Computed values

K2LiAsO4 (Pbca, orthorhombic) / HSE06 / calculated band gap: 5.45 eV